Calculated properties

Si: the Si(001) surface with 1 B, 1 Cl and 3 H added, and 1 Si removed, structure 98f075 / PBEsol / ΔE vs. initial structure 0.14 eV